Computed values

1. bare TiN(100) surface versus an amorphous SiO2 surface with 4.1 OH per nm², initial uptake of RuO4 after the inhibitor butanethiol (100 Pa; a layer with a one-molecule gap in each cell wherever it stays), precursor gas at 10 Pa: transition-state theory on rev-vdW-DF2//r2SCAN+rVV10 (no better than guessing on published processes) (remark: this method missed its lab check on sticking probabilities; first steps on ideal surfaces, not a film's selectivity; one patch of a glass that a learned potential made; the limits are for a further step that takes 1 s or no time; the slab has a lower form; this approach missed its lab check on selectivity; uptake on TiN(100) is rough) lower limit of log10 of the uptake rate on TiN(100) over that on SiO2 (150 °C) 8.7, lower limit of log10 of the uptake rate on TiN(100) over that on SiO2 (250 °C) 7.2, lower limit of log10 of the uptake rate on TiN(100) over that on SiO2 (350 °C) 6.2, upper limit of log10 of the uptake rate on TiN(100) over that on SiO2 (150 °C) 21.2, upper limit of log10 of the uptake rate on TiN(100) over that on SiO2 (250 °C) 19.6, upper limit of log10 of the uptake rate on TiN(100) over that on SiO2 (350 °C) 18.5